Computed values

Within RPBE//r2SCAN+rVV10, the removal of one surface atom as W(g) on adsorbate-free W(100) (0.80 nm² cell) (remark: not checked against measurements; an upper bound; r2SCAN+rVV10's magnetism here may be an artefact) is found to have a ΔE_rem (minimum over sites found, any ligands supplied by the surface) of 7.91 eV.

Within RPBE//r2SCAN+rVV10, the removal of one surface atom as H2O(g) on hydroxylated α-Al2O3(1-102), with 4.1 terminal OH and 4.1 bridging OH per nm², after adsorbing 6.6 HF per nm² (1.22 nm² cell) (remark: not checked against measurements; a rebuilt layer, which a real surface needn't reach; an upper bound; the starting surface has a lower form) is found to have a ΔE_rem (minimum over sites found, any ligands supplied by the surface) of 0.36 eV.

Within r2SCAN+rVV10, the removal of one surface atom as GeCl(g) on Ge(111) with a full Cl monolayer, one per outermost Ge, plus 2.4 adsorbed O per nm² (1.25 nm² cell) (remark: not checked against measurements; a rebuilt layer, which a real surface needn't reach; an upper bound) is found to have a ΔE_rem (minimum over sites found, any ligands supplied by the surface) of 3.06 eV.

The removal of one surface atom as GaF3(g) on GaN(10-10):OH,H (one OH per top Ga, one H per top N) with 6.1 OH nm⁻² → F (0.99 nm² cell) was studied in RPBE//r2SCAN+rVV10 (remark: not checked against measurements; an upper bound), where its ΔE_rem (minimum over sites found, any ligands supplied by the surface) equals 5.40 eV.

The removal of one surface atom as SiF(g) on HF-covered Si(111)-(2×2) adatom–rest-atom reconstruction (0.7 HF per nm², starting from the bare surface) (1.53 nm² cell) was studied in HSE06//r2SCAN+rVV10 (remark: not checked against measurements; a rebuilt layer, which a real surface needn't reach; an upper bound), where its ΔE_rem (minimum over sites found, any ligands supplied by the surface) equals 6.19 eV.

The removal of one surface atom as GaCl3(g) on Cl-covered In0.5Ga0.5As(110) at a coverage of 11.0 Cl atoms/nm², starting from the clean surface (1.46 nm² cell) was studied in rev-vdW-DF2//r2SCAN+rVV10 (remark: not checked against measurements; a rebuilt layer, which a real surface needn't reach; an upper bound; the alloy is an ordered stand-in), where its ΔE_rem (minimum over sites found, any ligands supplied by the surface) equals 1.19 eV.

Within r2SCAN+rVV10, the removal of one surface atom as SiH4(g) on initially adsorbate-free p(2×2) buckled-dimer Si0.5Ge0.5(100), bearing 9.8 adsorbed H atoms per nm² (1.23 nm² cell) (remark: not checked against measurements; a rebuilt layer, which a real surface needn't reach; an upper bound; one random arrangement of the alloy) is found to have a ΔE_rem (minimum over sites found, any ligands supplied by the surface) of 3.38 eV.

Within rev-vdW-DF2//r2SCAN+rVV10, the removal of one surface atom as AgO(g) on clean Ag(100) surface after uptake of 6.0 O atoms/nm² (1.33 nm² cell) (remark: not checked against measurements; an upper bound) is found to have a ΔE_rem (minimum over sites found, any ligands supplied by the surface) of 4.01 eV.

Within HSE06//r2SCAN+rVV10, the removal of one surface atom as GaF3(g) on restructured bare (010)-oriented beta-Ga2O3 surface after exchanging 7.3 × 10¹⁴ O atoms/cm² for 2 F apiece (1.37 nm² cell) (remark: not checked against measurements; a rebuilt layer, which a real surface needn't reach; an upper bound) is found to have a ΔE_rem (minimum over sites found, any ligands supplied by the surface) of 3.11 eV.

Within r2SCAN+rVV10, the removal of one surface atom as H2O(g) on surface of amorphous InGaZnO4, initially clean, with HCl adsorbed at an areal density of 7.7 nm⁻² (1.16 nm² cell) (remark: not checked against measurements; a rebuilt layer, which a real surface needn't reach; an upper bound; one patch of a glass that a learned potential made) is found to have a ΔE_rem (minimum over sites found, any ligands supplied by the surface) of 1.61 eV.

The removal of one surface atom as Au(g) on clean Au(111) surface after uptake of 20.6 O atoms/nm² (0.87 nm² cell) was studied in RPBE//r2SCAN+rVV10 (remark: not checked against measurements; a rebuilt layer, which a real surface needn't reach; an upper bound; its electronic state is in doubt), where its ΔE_rem (minimum over sites found, any ligands supplied by the surface) equals 3.04 eV.

Within rev-vdW-DF2//r2SCAN+rVV10, the removal of one surface atom as H2O(g) on rearranged form of amorphous Ta2O5 with OH, after adsorbing 1.6 HCl per nm² (1.27 nm² cell) (remark: not checked against measurements; an upper bound; one patch of a glass that a learned potential made; the starting surface has a lower form) is found to have a ΔE_rem (minimum over sites found, any ligands supplied by the surface) of 0.75 eV.

Within r2SCAN+rVV10, the removal of one surface atom as H2O(g) on rearranged fluorinated m-HfO2(-111) with surface F, after HF adsorption to a coverage of 4.6 nm⁻² (1.31 nm² cell) (remark: not checked against measurements; a rebuilt layer, which a real surface needn't reach; an upper bound) is found to have a ΔE_rem (minimum over sites found, any ligands supplied by the surface) of 1.33 eV.

The removal of one surface atom as ZrCl4(g) on rearranged m-ZrO2(001) slab with HCl adsorbed on the bare surface at an areal density of 11.2 nm⁻² (1.07 nm² cell) was studied in RPBE//r2SCAN+rVV10 (remark: not checked against measurements; a rebuilt layer, which a real surface needn't reach; an upper bound), where its ΔE_rem (minimum over sites found, any ligands supplied by the surface) equals -0.21 eV.

The removal of one surface atom as SiCl4(g) on restructured clean β-Si3N4(0001) after a surface chlorine uptake of 4.0 atoms nm⁻² (1.50 nm² cell) was studied in r2SCAN+rVV10 (remark: not checked against measurements; a rebuilt layer, which a real surface needn't reach; an upper bound), where its ΔE_rem (minimum over sites found, any ligands supplied by the surface) equals 8.39 eV.

The removal of one surface atom as GaO(g) on O-covered GaAs(110) at a coverage of 8.9 O atoms/nm², starting from the clean surface (1.35 nm² cell) was studied in r2SCAN+rVV10 (remark: not checked against measurements; a rebuilt layer, which a real surface needn't reach; an upper bound), where its ΔE_rem (minimum over sites found, any ligands supplied by the surface) equals 6.10 eV.

Within HSE06//r2SCAN+rVV10, the removal of one surface atom as CF2(g) on diamond(100)-(2×1), with one H on each dimer atom, after replacing 11.9 H per nm² by F (1.01 nm² cell) (remark: not checked against measurements; an upper bound) is found to have a ΔE_rem (minimum over sites found, any ligands supplied by the surface) of 7.96 eV.

Within HSE06//r2SCAN+rVV10, the removal of one surface atom as InF3(g) on initially clean bixbyite In2O3(111) with 5.1 O atoms per nm² each replaced by 2 F (1.78 nm² cell) (remark: not checked against measurements; a rebuilt layer, which a real surface needn't reach; an upper bound) is found to have a ΔE_rem (minimum over sites found, any ligands supplied by the surface) of 3.84 eV.

Within r2SCAN+rVV10, the removal of one surface atom as SrF2(g) on rearranged form of hydroxylated tetragonal SrTiO3(001), SrO-ended, with OH that bridge two Sr and lattice OH, after adsorbing 6.6 HF per nm² (1.21 nm² cell) (remark: not checked against measurements; a rebuilt layer, which a real surface needn't reach; an upper bound) is found to have a ΔE_rem (minimum over sites found, any ligands supplied by the surface) of 4.72 eV.

Within RPBE//r2SCAN+rVV10, the removal of one surface atom as InH3(g) on H-covered InP(110) at a coverage of 10.9 H atoms/nm², starting from the clean surface (1.47 nm² cell) (remark: not checked against measurements; a rebuilt layer, which a real surface needn't reach; an upper bound) is found to have a ΔE_rem (minimum over sites found, any ligands supplied by the surface) of 1.82 eV.

The removal of one surface atom as SiF4(g) on initially bare 4H-SiC(11-20) after adsorption of 14.9 F per nm² (1.07 nm² cell) was studied in rev-vdW-DF2//r2SCAN+rVV10 (remark: not checked against measurements; a rebuilt layer, which a real surface needn't reach; an upper bound), where its ΔE_rem (minimum over sites found, any ligands supplied by the surface) equals 1.48 eV.

The removal of one surface atom as H2O(g) on (0001) surface of hexagonal La2O3, initially bare, after adsorbing 7.5 HBr per square nanometre (1.20 nm² cell) was studied in RPBE//r2SCAN+rVV10 (remark: not checked against measurements; a rebuilt layer, which a real surface needn't reach; an upper bound), where its ΔE_rem (minimum over sites found, any ligands supplied by the surface) equals 1.29 eV.

The removal of one surface atom as RhCl3(g) on clean Rh(100) surface after uptake of 3.5 Cl atoms/nm² (1.15 nm² cell) was studied in r2SCAN+rVV10 (remark: not checked against measurements; an upper bound; its electronic state is in doubt), where its ΔE_rem (minimum over sites found, any ligands supplied by the surface) equals 8.54 eV.

The removal of one surface atom as SiBr4(g) on initially bare Si-Co-Si-trilayer-terminated CoSi2(111) after adsorption of 12.8 Br per nm² (1.10 nm² cell) was studied in r2SCAN+rVV10 (remark: not checked against measurements; a rebuilt layer, which a real surface needn't reach; an upper bound), where its ΔE_rem (minimum over sites found, any ligands supplied by the surface) equals 0.45 eV.